First-principles data

Q: What does HSE06 give for interstitial H near the interface of amorphous HfO2 on amorphous In3GaZn2O8 (2.9 Å into the amorphous HfO2 from interface 2, bonded to 1 O at charge +1, bonded to 2 Hf + 1 Zn at charge -1) (remark: one site in one model; one charge is only metastable; its depth differs with its charge; this method missed its lab check)?
A: The transition level above valence band of amorphous In3GaZn2O8 (+1/-1) is 3.49 eV, the transition level below conduction band of amorphous In3GaZn2O8 (+1/-1) is -1.23 eV, the transition level above valence band of amorphous HfO2 (+1/-1) is 3.43 eV and the transition level below conduction band of amorphous HfO2 (+1/-1) is 2.13 eV.

Task: estimate the HSE06 result for an O vacancy near the interface of amorphous Al2O3 on amorphous In3GaZn2O8 (4.2 Å into the amorphous Al2O3 from interface 1, at a site bonded to 3 Al) (remark: one site in one model; one charge is only metastable; this method missed its lab check).
Answer: transition level above valence band of amorphous In3GaZn2O8 (+1/0) 3.67 eV, transition level below conduction band of amorphous In3GaZn2O8 (+1/0) -1.41 eV, transition level above valence band of amorphous Al2O3 (+1/0) 3.71 eV and transition level below conduction band of amorphous Al2O3 (+1/0) 1.73 eV